{"compound": "amorphous InGaZnO4 (cooled at 270 K/ps)", "system": "Zn atom (bonded to 5 O at 1.92 to 2.30 Å), defect-free, quenched sample 4", "method": "HSE06 on r2SCAN geometries", "remark": "such values missed their lab check; a learned potential made the glass", "quadrupole coupling C_Q of ⁶⁷Zn [MHz]": -32.5}
{"compound": "Si_Ni substitutional defect at the (111) twin boundary in MnP-type NiSi", "system": "one antisite atom per 1.14 nm²", "method": "RPBE", "remark": "not checked against measurements; the cut leaves faces that lie above the crystal's plain ones", "Rice-Wang change in the work of separation per antisite atom (negative if embrittling) (antisite atom at its most stable site on either fracture surface) [eV]": -1.56}
{"compound": "C", "space_group": "Fd-3m", "system": "interstitial Mn, charge +1, no free-carrier scattering, 1e20 defects/cm³", "method": "PBEsol (partly with r2SCAN force constants) + T-matrix and Boltzmann transport", "remark": "the same calculation in r2SCAN missed its lab check on dopants that give free carriers; from a small supercell, whose images affect the defect strongly; rough, as a distortion around the defect is nearly unstable", "lattice thermal conductivity at 300 K (free paths limited by boundaries to 20 nm) [W/(m K)]": 54.5, "lattice thermal conductivity at 300 K (free paths limited by boundaries to 100 nm) [W/(m K)]": 116, "lattice thermal conductivity at 300 K (free paths limited by boundaries to 1000 nm) [W/(m K)]": 168}
{"compound": "gas-phase protolysis Hf(N(CH3)2)4 + HCl → Hf(N(CH3)2)3Cl + HN(CH3)2", "method": "ωB97M-V//ωB97X-D3(BJ)", "remark": "this method missed its lab check on transition metals' reaction enthalpies", "reaction enthalpy at 298 K [kJ/mol]": -115.9, "Gibbs energy of reaction at 100 °C and 1 bar [kJ/mol]": -122.7, "Gibbs energy of reaction at 200 °C and 1 bar [kJ/mol]": -125.1, "Gibbs energy of reaction at 300 °C and 1 bar [kJ/mol]": -127.4, "Gibbs energy of reaction at 400 °C and 1 bar [kJ/mol]": -129.7}
{"compound": "O vacancy near the amorphous SiO2/amorphous InGaZnO4 interface (model 2)", "system": "1.8 Å into the amorphous SiO2 from interface 1, total charge +1, reaction: among the atoms of Si-H-Si, a step that breaks In-O, In-O, Zn-O, O-Si and Si-H and forms In-O, In-O, Si-Si and O-H", "method": "HISS", "remark": "one path at one site in one model; the products have a lower arrangement; not checked against measurements", "reaction energy (final less initial state) [eV]": 2.10}
{"compound": "baddeleyite-type hafnium(IV) oxide", "system": "substitutional S on the O site (S_{O}), on the O site with 3 Hf neighbours at a mean 2.08 Å, net spin 1 μB at charge +1 and 0 μB at charge 0", "method": "DD-r2SCAN", "remark": "it has rearranged away from the named sites; one charge is never the lowest (negative U); the host also self-traps holes; such barriers missed their lab check, and real ones can be far lower", "classical capture barrier from the configuration-coordinate curves (hole capture at charge 0) [eV]": 0.36, "Marcus capture barrier (hole capture at charge 0) [eV]": 0.09}
{"compound": "gas-phase ion-pair formation e⁻ + tBuCHO → CH3C(CH2)(CH3)CHO⁺ (rearranged) + H⁻ + e⁻", "system": "parent molecule: 2,2-dimethylpropanal", "method": "PBE0-D3(BJ)//ωB97X-D3(BJ)", "remark": "not checked against measurements", "thermochemical threshold energy at 0 K [eV]": 10.22}
{"compound": "SiI2OC(CH3)(CHC(CH3)(O))* → acac* + SiI2* on Co/Si-terminated CoSi(100)", "system": "acac: acetylacetonate", "method": "RPBE//rev-vdW-DF2", "remark": "not checked against measurements; an adsorbate has partly split", "reaction energy (each species adsorbed separately) [eV]": -0.15}
{"compound": "gaseous Ru(OAc)2", "system": "name: bis(acetato)ruthenium", "method": "PBE0-D3(BJ)//ωB97X-D3(BJ)", "remark": "not checked against measurements", "vertical ionization energy [eV]": 8.01, "adiabatic ionization energy [eV]": 7.77, "vertical electron affinity [eV]": 0.87, "adiabatic electron affinity [eV]": 0.95, "anion vertical detachment energy [eV]": 1.07}
{"compound": "aqueous cleavage of the Si-C bond of Si(OH)3-CH=CH2 (a cluster model of a low-k film, as made or after a plasma) by HF2⁻", "system": "3 further explicit waters, etchant at 1 mol/L, associative path", "method": "r2SCAN-D4/SMD//B3LYP-D4", "remark": "this method missed its lab check; the change with temperature is unreliable", "log10 of the Eyring rate per bond in s⁻¹ (80 °C, 1 mol/L of etchant)": -3.4}
{"compound": "O-covered W(110) at a coverage of 7.1 O atoms/nm², starting from the clean surface", "system": "removal of one surface atom as WO3(g), 0.85 nm² cell", "method": "RPBE//r2SCAN+rVV10", "remark": "not checked against measurements; an upper bound", "removal energy (at the easiest site found, with any ligands taken from the surface) [eV]": 8.99}
{"compound": "an O vacancy near the interface of HfO2/SiO2 on Si(110)", "system": "0.3 Å into the amorphous SiO2 from interface 1, the upper (110) face of Si against SiO2, total charge 0, reaction: Si-Si + H2 → Si-H + H-Si", "method": "RPBE + transition-state theory with a kT/h prefactor", "remark": "one path at one site in one model; not checked against measurements", "log10 of the zero-point-corrected forward rate per second (at 125 °C)": -3.4, "log10 of the zero-point-corrected forward rate per second (at 400 °C)": 3.5, "log10 of the zero-point-corrected reverse rate per second (at 125 °C)": -12.8, "log10 of the zero-point-corrected reverse rate per second (at 400 °C)": -2.0}
{"compound": "bare (111) face of platinum", "system": "reaction HfCl4 → HfCl3* + Cl* at a full inhibitor layer of trimethoxy(propyl)silane (bound by Si(nPr)(OMe)3 → SiC6H15O3* + ½ H2; 1.8 per nm²), 1.67 nm² cell, gas at 10 Pa", "method": "transition-state theory on r2SCAN+rVV10", "remark": "not checked against measurements; from a constrained structure, not a true saddle; the top may be a constrained point on the way into the layer; with estimated vibrations", "Arrhenius activation energy of the reaction from the adsorbed state (250 °C) [eV]": 0.50, "log10 of the prefactor of the reaction from the adsorbed state in s⁻¹ (250 °C)": 13.5, "log10 of the rate constant of the reaction from the adsorbed state in s⁻¹ (250 °C)": 8.6, "log10 of the reverse rate constant in s⁻¹ (250 °C)": 9.2, "log10 of the forward rate per site in s⁻¹, ignoring the reverse reaction (250 °C)": 4.1}
{"compound": "outward boron transport at the MoSi2(112) surface (tetragonal phase, Si termination)", "system": "1.2 B atoms/nm², from its most stable site up to 2.15 Å deep to that on the surface", "method": "r2SCAN+rVV10 + harmonic transition-state theory on rescaled rev-vdW-DF2 geometries and vibrations", "remark": "not checked against measurements", "log10 of the rate constant in s⁻¹ (200 °C)": 2.8, "log10 of the rate constant in s⁻¹ (300 °C)": 4.6, "log10 of the rate constant in s⁻¹ (400 °C)": 5.9}
{"compound": "SiF_ads on molybdenum (321)", "method": "optB88-vdW//rev-vdW-DF2", "remark": "the same calculation in rev-vdW-DF2 missed its lab check", "formation energy (against HF(g), SiH4(g) and H2(g)) [eV]": -2.91}
{"compound": "the reaction SiFI* → SiI* + F* on Si-terminated CoSi2(111)", "method": "harmonic transition-state theory on r2SCAN+rVV10//rev-vdW-DF2", "remark": "the same calculation in rev-vdW-DF2 missed its lab check on barriers", "log10 of the forward rate constant in s⁻¹ (200 °C)": 2.9, "log10 of the forward rate constant in s⁻¹ (300 °C)": 4.7, "log10 of the forward rate constant in s⁻¹ (400 °C)": 5.9, "log10 of the backward rate constant in s⁻¹ (300 °C, per site at unit coverages)": 4.3}
{"compound": "gas-phase dissociative ionization e⁻ + InH2(NMe3) → InH2⁺ + NMe3 + 2 e⁻", "method": "ωB97M-V//ωB97X-D3(BJ)", "remark": "not checked against measurements", "thermochemical threshold energy at 0 K [eV]": 7.43}
{"compound": "α-cristobalite SiO2(101) surface with 4.9 single silanol groups per nm²", "system": "loss peak (mostly the bend of OH bonded to Hf and Si) in the infrared difference spectrum (after less before, reacting groups only, field normal to the surface, 20 cm-1 line width) of the step O-HfCl3* + H2S → O-HfCl2(SH)* + HCl (earlier: HfCl4 binds at O-H and loses Cl as HCl), 1.6 nm² cell", "method": "r2SCAN+rVV10", "remark": "not checked against measurements; the product may have lower forms", "infrared intensity lost (per cell, as that of one line of the same height) [km/mol]": 100}
{"compound": "gas-phase reaction HfEt(NMe2)3 → HfEt(NMe2)2 + NMe2", "method": "a collision-limit estimate on ωB97M-V//PBE0-D3(BJ)", "remark": "not checked against measurements", "log10 of an upper bound on the high-pressure rate constant in s⁻¹ (200 °C)": -25.1, "log10 of an upper bound on the high-pressure rate constant in s⁻¹ (300 °C)": -17.2, "log10 of an upper bound on the high-pressure rate constant in s⁻¹ (400 °C)": -11.7}
{"compound": "zincblende boron monophosphide", "space_group": "F-43m, #216", "system": "substitutional Al on the B site (Al_{B})", "method": "DD-RSH-CAM", "distance from the Al atom to its nearest neighbour, P (charge 0) [Å]": 2.18, "displacement of the Al atom from the lattice site (charge 0) [Å]": 0.01}
{"compound": "interstitial hydrogen in amorphous indium gallium zinc oxide (In:Ga:Zn = 1:1:2)", "system": "mean over sites, Fermi level at the conduction band minimum, against ½H2", "method": "HISS", "remark": "a learned potential made the glass; not checked against measurements", "formation energy (charge +1) [eV]": -0.40, "formation energy (charge -1, counting only the hydride at -1) [eV]": 0.63}
{"compound": "gas-phase reaction Y(OtBu)3 + NH3 → Y(NH2)(OtBu)2 + tBuOH", "method": "ωB97M-V//PBE0-D3(BJ)", "remark": "not checked against measurements", "reaction enthalpy at 298 K [kJ/mol]": 80.8, "Gibbs energy of reaction at 298 K and 1 bar [kJ/mol]": 74, "Gibbs energy of reaction at 500 K and 1 bar [kJ/mol]": 66, "Gibbs energy of reaction at 700 K and 1 bar [kJ/mol]": 58}
{"compound": "amorphous In-Ga-Zn oxide (In:Ga:Zn = 4:1:1)", "system": "In atom (bonded to 6 O at 2.12 to 2.24 Å), defect-free, quenched sample 2", "method": "LAK on r2SCAN geometries", "remark": "such values missed their lab check, which had only other elements; a learned potential made the glass", "quadrupole coupling C_Q of ¹¹⁵In [MHz]": 136}
{"compound": "N2 adsorbed on Hf/N-terminated HfN(100)", "method": "rev-vdW-DF2", "remark": "this method missed its lab check; the program warned about an electronic state", "adsorption energy (negative if bound) [eV]": -0.69, "formation energy (against NH3(g) and H2(g)) [eV]": 1.00}